DFT results

* an isolated pair of neutral Ag atoms, lowest electronic state found, spin-unrestricted: scalar-relativistic r2SCAN expectation value of S² (0.35 Å apart) 6.02, expectation value of S² (0.4 Å apart) 12.03, expectation value of S² (0.45 Å apart) 12.03, expectation value of S² (0.5 Å apart) 12.02, expectation value of S² (0.6 Å apart) 0.00, expectation value of S² (0.7 Å apart) 0.00
* free pair of neutral phosphorus and lutetium atoms, spin-polarized (unrestricted), lowest state found: scalar-relativistic r2SCAN expectation value of S² (0.25 Å apart) 2.06, expectation value of S² (0.3 Å apart) 2.07, expectation value of S² (0.35 Å apart) 2.04, expectation value of S² (0.4 Å apart) 2.00, expectation value of S² (0.45 Å apart) 2.00, expectation value of S² (0.5 Å apart) 2.01